Computed values

1. monoclinic InGaZnO4 (P2/m), vacancy-W pair (VZn–WIn), Ga and Zn ordered in rows, charge +2, spin 1/2, on the In site with 6 O at a mean 2.19 Å, about C1 symmetry, nucleus: W with 7 O at 1.80 to 2.38 Å, part of the defect, 4.26 Å from the atom with the most spin: HSE06 (remark: transition-metal guests' couplings missed their lab check; not fully relaxed; the PAW potential made test molecules' isotropic parts too large; the isotropic part lacks core polarization; in a test radical the isotropic part was over 25% off the all-electron value) isotropic ¹⁸³W hyperfine coupling a -0.09 MHz
2. m-HfO2, W at an interstitial site (W_{i}), charge -1, spin 1/2, about C1 symmetry, nucleus: W with 5 O at 2.11 to 2.28 Å and 2 Hf at 2.55 to 2.58 Å, part of the defect and with the most spin: DD-PBE0 on HSE06 geometries (remark: transition-metal guests' couplings missed their lab check; much of the isotropic part may be the PAW potential's error; the PAW potential made test molecules' isotropic parts too large; the orbital term is left out, and may be large; the isotropic part lacks core polarization) isotropic ¹⁸³W hyperfine coupling a -53.1 MHz